Calculated properties

Al3PAs2 (I-4m2), (100) surface, 4.0 Å film by DFT (r2SCAN) (remark: doubtful: it includes the strain energy of another functional's geometry) => surface formation energy 0.73 J m-2
Pd5Sn (Cmme), (110) surface, 9.1 Å film by BEEF-vdW (remark: doubtful: it includes the strain energy of another functional's geometry) => surface formation energy 1.16 J m-2
As2 Ge1 Ni5 (Immm), (001) face, film thickness 11.2 Å by DFT (PBEsol) => surface formation energy 1.25 J m-2
SrCa4S5 (C2/m), (110) surface, 11.4 Å film by WC (remark: doubtful: it includes the strain energy of another functional's geometry) => surface formation energy 1.16 J m-2
As3 Bi1 Se6 (P2$_{1}$/m), (100) face, film thickness 21.9 Å by DFT-LDA (remark: doubtful: it includes the strain energy of another functional's geometry) => surface formation energy 0.36 J m-2
Ag5F3Br2 (C2/m), (100) surface, 20.6 Å film by DFT (PBEsol) => surface formation energy 0.31 J m-2
ThCr2Si2-type RbCo2Se2 (I4/mmm), (100) surface, 7.6 Å film by HSE03 (remark: doubtful: it includes the strain energy of another functional's geometry) => surface formation energy 0.57 J m-2
Ga3 La1 (C2/m), (001) face, film thickness 6.9 Å by PET-OMAD-S (machine-learned potential) => surface formation energy 0.71 J m-2